Computed values

* S phase (MgCuAl2), (001) slab, film 3.5 angstroms in thickness: PET-OMat-S (machine-learned potential) specific surface energy 1.44 J/m2
* B2 MnRh, (110) slab, film 8.5 angstroms in thickness: PBEsol specific surface energy 2.26 J/m2